DFT results

r2SCAN meta-GGA run on BaRhCu2, (11-20) film, about 8 Å thick (on the ordered crystal's own axes), with Pd for the outermost Cu finished: work function = 3.37 eV